Ni2Ge (P63/mmc): calculated and measured properties

Lattice constant a. Calculations give 3.98 Å with r2SCAN meta-GGA, 4.03 Å with DFT (PBE) and 3.974 Å with DFT (PBEsol). Experiment gives 3.934 Å (B8_1), 3.96 Å (NiAs type) and 3.95 Å (NiAs type).

Lattice constant c. Calculations give 5.012 Å with DFT (PBEsol), 5.095 Å with DFT (PBE) and 5.035 Å with r2SCAN meta-GGA. Measurements give 5.04 Å (NiAs type) and 5.056 Å (B8_1).